[r2SCAN molecular dynamics] clean Al(111) + 3.6 Br/nm², recoil ejection of AlBr from the surface, kick along the outward normal to the group AlBr as a whole with ligands that it shared with its neighbours, which has 9 Al-Al and 1 Br-Al bonds to the surface and whose Al lies 2.66 Å below the highest atom, 0.83 nm² cell at 0 K, one trajectory after a recoil of 3.212 eV: rise of the AlBr (at 260.97 fs) = 3.50 Å, rise of the AlBr (at 373.94 fs) = 4.01 Å